Simulation summary

rev-vdW-DF2 run on Bi5 Sb1 Te9, neutral V_Te center (site 7 of 9) in a sheet, 30 atoms per supercell (remark: doubtful) finished: electron affinity = 4.46 eV
LDA run on Sc2GaN3 (I4/mmm), (001) surface, 19.7 Å film finished: electron affinity = 3.72 eV
vdW-DF run on monoclinic Ge4 Si1 (C2/m), (100) slab, 17.2 Å film with H-terminated surfaces finished: electron affinity = 3.76 eV
r2SCAN run on trigonal As1 Cd2 Cl1 (P3m1), (11-20) slab, film thickness 8.9 Å finished: electron affinity = 4.33 eV